Within r²SCAN, orthorhombic HfZrTa2Si2 in Fmm2 is found to have a cell volume per atom of 17.2 Å³ per atom. Within vdW-DF3-opt1, orthorhombic CaSnPb3S5 in Imm2 (remark: doubtful: it includes the strain energy of another functional's geometry) is found to have a formation energy referenced to the Immm phases of CaPb4S5 and CaSn4S5 of 3.714 meV per atom. Within HSE06, monoclinic VTaGe4 in C2/m (at p = 10 GPa) is found to have a density of states within about 0.2 eV of the Fermi energy of 0.264 states/eV per atom. Within PBEsol, TaRu2Ge in Fm-3m is found to have a cell volume per atom of 14.5 Å³ per atom. Within LDA, tetragonal Sc2MoZn in P4/mmm is found to have a density of states within about 0.2 eV of the Fermi energy of 1.218 states/eV per atom and an average Fermi velocity of 3.441 10⁵ m/s. tetragonal BeSe in P4/nmm (ε = +1% along [100], all other strain components zero) was studied in r²SCAN, where its calculated electronic band gap equals 3.22 eV. In experiments on unstrained BeSe (F-43m), the band gap is 4.2 eV. monoclinic MgZn2C3N6 in C2/m was studied in PBEsol, where its static relative permittivity equals 14.2. Within r²SCAN, orthorhombic ordered Ga0.8Al0.2P in Imm2 is found to have a wavenumber of the lowest-lying optical phonon at the Brillouin zone centre (negative if imaginary) of 86.13 cm-1, a direction-averaged lattice contribution to the thermal conductivity at room temperature of 49.75 W/mK and a κl,avg (300 K, no isotope scattering) of 51.27 W/mK. Within r2SCAN+D3(BJ), trigonal Li2ThBr6 in P-31m is found to have a cell volume per atom of 29.4 Å³ per atom. Within PBEsol, FeCo5Te6 in R-3 is found to have a formation enthalpy of -0.09 eV per atom. cubic Ba2AlAsO6 in Fm-3m was studied in AM05, where its ne − no equals 0.000. cubic LiAlC in F-43m was studied in WC (remark: without LO-TO splitting), where its top zone-centre optical mode equals 591 cm-1.